Calculated properties

r2SCAN+rVV10 predicts that a surface Pt atom (bonded to H and 9 Pt, and to Si of the adsorbate; 0.2 Å above the adsorbate-free surface's top heavy atom) beside reacted SiH2I2 (split into SiH (on Pt), H (on Pt) and 2 × I (on Pt)) on bare Pt(111) surface (surface coverage 0.94 nm⁻²) (remark: other products may be lower) has a Pt–H bond length of 1.74 Å, a d_min(Pt–Pt) of 2.73 Å, a Pt-Pt bond length (max) of 2.97 Å and a Pt(surface)-Si(adsorbate) bond distance of 2.29 Å.